crystal, space group, case, theory, remark, result
(001)-oriented Sc₂Sr₂O₅ surface, C2/m, 11.1 Å film, r²SCAN, "doubtful: the cells may differ in a second way, such as a distortion that only some of them made, so their differences needn't come from the stated change", surface energy 1.1 J/m²
GaNbO4, P2/c, "Ta substituting for Nb, 1 in 8", GGA-PBEsol, doubtful: the cell isn't fully relaxed, calculated widest gap near the Fermi level 3.126 eV; calculated gap between filled and empty levels 3.126 eV
Hf2RuAl3, R-3m, "neutral Hf vacancy, 24-atom cell", GGA-PBEsol, -, density of states within about 0.4 eV of the Fermi level 0.730 states/eV per atom
(101̄0)-oriented AlCu₂Ba surface, P6₃/mmc, 3.7 Å film, HSEsol, doubtful, work function 3.5 eV
Sr2Pd2Ag, P4/mbm, "(100) surface, 7.4 Å film", r²SCAN+SOC, -, calculated band gap 0.0 eV
Pd3Ag13, Amm2, "Li substituting for Pd (next to 11 Ag and 1 Pd), 1 in 6", PET-OMAD-S (machine-learned potential), -, substitution energy -0.4 eV
Mo₂S₃Te, P2/m, -, PET-OMat-S+D3(BJ) (machine-learned potential), without LO-TO splitting, top optical phonon 443 cm⁻¹
(110)-oriented GaCuGe surface, F4̄3m, 10.2 Å film, PET-MAD-S 1.6 (machine-learned potential), -, surface energy 0.9 J/m²
SrSiAs₂, -, "(110) film, about 10 Å thick (on the ordered crystal's own axes)", HSE12, -, calculated smallest direct gap 2.108 eV
(110)-oriented ZnCo₂Si surface, P4/mmm, 15.2 Å film, optPBE-vdW, doubtful: it includes the strain energy of another functional's geometry, surface energy 1.8 J/m²
Ga₂In₄Te₃Se₃, P3m1, "neutral selenium vacancy defect (Vac_Se) (site 1 of 3), 36-atom cell, from the pure elements", HSE06+D3(BJ), doubtful: it includes the strain energy of another functional's geometry, defect formation energy 3.1 eV
Pd₆Ba₂BSb, C2/m, "neutral boron-on-palladium antisite defect (B_Pd), 30-atom cell", r²SCAN, -, largest shift of a host atom 0.691 Å